Computed values

Q: What does AM05 give for hexagonal AuK2 [P6/mmm] (remark: without LO-TO splitting)?
A: The highest zone-center phonon is 156 cm-1.

Q: What does DFT-HSE06 give for tetragonal Al3GaLa2Rh4 [P-4m2] (remark: without LO-TO splitting)?
A: The highest zone-center phonon is 345 cm-1.

Task: estimate the MACE-MPA-0 (machine-learned potential) result for rhombohedral Cd2HgS4Zn [R3m] (remark: without LO-TO splitting).
Answer: highest zone-center phonon 293 cm-1

Task: estimate the PET-MAD-S 1.6 (machine-learned potential) result for tetragonal InN6Sc5 [P4/mmm] (remark: without LO-TO splitting).
Answer: highest zone-center phonon 630 cm-1

Task: estimate the PET-OMat-S (machine-learned potential) result for cubic Mn7Si [Fm-3m] (remark: without LO-TO splitting).
Answer: highest zone-center phonon 359 cm-1

Task: estimate the SevenNet-l3i5 (machine-learned potential) result for trigonal CeMgNi2P2 [P-3m1] (remark: without LO-TO splitting).
Answer: highest zone-center phonon 305 cm-1

Task: estimate the vdW-DF2 result for cubic carbon diselenide [Pa-3] (at 3 GPa) (remark: without LO-TO splitting).
Answer: highest zone-center phonon 1217 cm-1

Q: What does DFT-PBEsol give for orthorhombic IrLaSn2 [Cmcm] (remark: without LO-TO splitting)?
A: The highest zone-center phonon is 224 cm-1.

Q: What does GFN1-xTB (tight binding) give for SnSi3CGe3 [P3m1] (remark: without LO-TO splitting)?
A: The highest zone-center phonon is 768 cm-1.

Q: What does HSE06+D3(BJ) give for tetragonal NbSeTa [P4mm] (remark: without LO-TO splitting)?
A: The highest zone-center phonon is 273 cm-1.

Q: What does DFT-PBEsol give for tetragonal Pb4S3Se2Zn [I4/mmm] (remark: without LO-TO splitting)?
A: The highest zone-center phonon is 332 cm-1.

Task: estimate the DFT-PBEsol result for cubic BiCaO6RaSc [F-43m] (remark: without LO-TO splitting).
Answer: highest zone-center phonon 731 cm-1

Task: estimate the GFN1-xTB (tight binding) result for tetragonal Nb8Re [I4/mmm] (remark: without LO-TO splitting).
Answer: highest zone-center phonon 180 cm-1

Q: What does PET-OMat-S (machine-learned potential) give for tetragonal Co4Fe3Si [I4/mmm] (remark: without LO-TO splitting)?
A: The highest zone-center phonon is 320 cm-1.

Task: estimate the DFT-PBEsol result for La4SbP2S [P2/m] (remark: without LO-TO splitting).
Answer: highest zone-center phonon 256 cm-1

Task: estimate the PET-OMAD-S (machine-learned potential) result for Ca5Pb4Al [P4/mmm] (remark: without LO-TO splitting).
Answer: highest zone-center phonon 215 cm-1

Task: estimate the r2SCAN+D3(BJ) result for triclinic C32H34N2O2S2 [P-1] (remark: without LO-TO splitting).
Answer: highest zone-center phonon 3210 cm-1

Q: What does DFT-HSE06 give for tetragonal GeO2Pb6Si [P4/mmm] (remark: without LO-TO splitting)?
A: The highest zone-center phonon is 361 cm-1.

Task: estimate the DFT-r2SCAN result for cubic FeW3 [Fm-3m] (remark: without LO-TO splitting).
Answer: highest zone-center phonon 213 cm-1

Task: estimate the DFT-PBEsol result for SrPd3B [Imma] (remark: without LO-TO splitting).
Answer: highest zone-center phonon 536 cm-1

Q: What does SevenNet-0 (machine-learned potential) give for AuSnP [C2] (remark: doubtful: it relaxed to a cell whose proportions differ from the given one's by over 8%; without LO-TO splitting)?
A: The highest zone-center phonon is 393 cm-1.

Task: estimate the MACE-MPA-0 (machine-learned potential) result for trigonal Ga2LuO6Sc [P-3] (remark: without LO-TO splitting).
Answer: highest zone-center phonon 663 cm-1

Q: What does DFT-PBEsol give for YTiVIr2 [I-4m2] (remark: without LO-TO splitting)?
A: The highest zone-center phonon is 307 cm-1.

Q: What does PET-OMat-S (machine-learned potential) give for Tb3ZrP4 [Cmmm] (remark: without LO-TO splitting)?
A: The highest zone-center phonon is 330 cm-1.